[r2SCAN-D4//ωB97X-D3(BJ)] formation of the SiF₃⁺/O⁻ ion pair in electron collisions with free SiF₃O molecules (remark: not checked against measurements): thermodynamic threshold energy at 0 K = 12.69 eV
[PBE0-D3(BJ)//ωB97X-D3(BJ)] ionizing collision of an electron with a free TiOF molecule producing TiF + O⁺ + 2e (remark: not checked against measurements): thermodynamic threshold energy at 0 K = 20.38 eV
[ωB97M-V//ωB97X-D3(BJ)] reaction ZrCl₂(OH)(g) + e⁻ → ZrCl₂⁻(g) + OH(g) (remark: not checked against measurements): thermodynamic threshold energy at 0 K = 4.15 eV
[PBE0-D3(BJ)//ωB97X-D3(BJ)] e + Y(OH)₂ → OH + Y(OH)+ + 2e (dissociative ionization, gas phase) (remark: not checked against measurements): thermodynamic threshold energy at 0 K = 10.99 eV